Calculated properties

| Formula | Space group | System | Functional | Electronic permittivity with the gap widened to HSE06's | Static permittivity with the gap widened to HSE06's |
|---|---|---|---|---|---|
| ZnHfN2 | P3m1 | carriers: electrons | PBEsol, with the gap widened to HSE06's | 7.1 | 39.8 |